Computed values

## bixbyite gadolinium sesquioxide
DFT-r2SCAN results
largest local magnetic moment (spin contribution): 6.920 Bohr magnetons

## CaCoPdGe2 (I-4m2, tetragonal), (100) surface plane, 6.1 Å thin film
DFT-HSE06 results
remark: doubtful
largest local magnetic moment (spin contribution): 1.816 Bohr magnetons

## gadolinium digermanate (Gd2Ge2O7) (C2/m, monoclinic), (110) surface plane, 5.5 Å thin film
DFT-PBEsol results
largest local magnetic moment (spin contribution): 6.816 Bohr magnetons

## CaCoF4 (I41/a, tetragonal), (101) surface plane, 9.4 Å thin film
HISS results
largest local magnetic moment (spin contribution): 2.726 Bohr magnetons